Calculated properties

Compound, Symmetry, Case, Functional, Remark, Surface energy per unit area [J/m2]
TiCo, Pm-3m, "(110) surface, 10.4 Å thick layer", GGA-PBEsol, -, 1.99
rutile RuO2, -, "(001) surface, 7.7 Å thick layer", GGA-PBEsol, -, 2.03
CoNiB2, Pmc21, "(010) surface, 11.7 Å film", GGA-PBE, -, 2.25
Mg2Zn4S3Te3, Cm, "(010) surface, 18.5 Å thick layer", r²SCAN, -, 0.16
FeCoB2, Pmn21, "(100) surface, 4.5 Å film", GGA-PBEsol, -, 3.45
Mg4CdS5, I-4m2, "(100) surface, 4.0 Å thick layer", GGA-PBEsol, -, 0.51
TiGa3, Pm-3m, "(111) surface, 9.1 Å thick layer", DFT-LDA, doubtful: it includes the strain energy of another functional's geometry, 0.80
GeSiO4, Cmmm, "(100) surface, 9.2 Å thick layer", GGA-PBE, -, 1.08